First-principles data

Ta6RhIr (Pm-3, cubic)
functional: r²SCAN
⟨V_Bader⟩(Ta): 15.3 Å³
⟨V_Bader⟩(Rh): 20.7 Å³
⟨V_Bader⟩(Ir): 23.2 Å³

ThH2I2 (R-3m, rhombohedral)
functional: r²SCAN+rVV10
⟨V_Bader⟩(Th): 20.0 Å³
⟨V_Bader⟩(H): 6.5 Å³
⟨V_Bader⟩(I): 42.3 Å³

Ca3ZnGa3 (C2/m)
functional: r²SCAN
⟨V_Bader⟩(Ca): 15.6 Å³
⟨V_Bader⟩(Zn): 22.7 Å³
⟨V_Bader⟩(Ga): 32.5 Å³

Mn2Fe7 (P-3m1, trigonal)
functional: r²SCAN
⟨V_Bader⟩(Mn): 11.9 Å³
⟨V_Bader⟩(Fe): 12.7 Å³